DFT results

HSE06 gives Br2Li5N (Immm, no. 71) (+3% (001) biaxial strain, out-of-plane dimension fixed) an avg. NN distance rNN of 2.138 Å, a shortest bond length from Li to its first coordination sphere of 1.918 Å and a maximum first-shell bond length around lithium of 2.000 Å.